Simulation summary

With rev-vdW-DF2//r²SCAN+rVV10, we obtain for HfCl4 adsorbed on a full inhibitor layer of dichlorodimethylsilane (bound by SiMe2Cl2 + H* → SiC2H6Cl* + HCl; 2.6 per nm²), less one molecule per cell, on amorphous Si3N4 film surface with NH2 and NH site densities of 4.3 and 4.3 nm⁻², respectively (slab cell with a surface area of 1.16 nm²) (remark: not checked against measurements; one patch of a glass that a learned potential made; the slab has a lower form) an energy of molecular adsorption, with negative values meaning bound of -1.39 eV.